Calculated properties

monoclinic Al₄BaGe₂Si₂Zr (space group P2/m) by PBE → mean distance from Ge to its 4 nearest neighbours 2.590 Å, mean distance from Si to its 4 nearest neighbours 2.536 Å
(100) tetragonal Al₂GaInN₄ surface (space group I4̄), t_film = 11.4 Å by PBE → ionization energy 4.71 eV
Cd2SnGeO6 (space group R3) by HSE06 → calculated widest gap near the Fermi level 2.636 eV, calculated gap between filled and empty levels 2.636 eV
monoclinic Ga₄S₃Se (space group Cm), two-dimensional crystal, 2 layers thick by PBEsol+D3 (remark: doubtful) → ionization energy 5.72 eV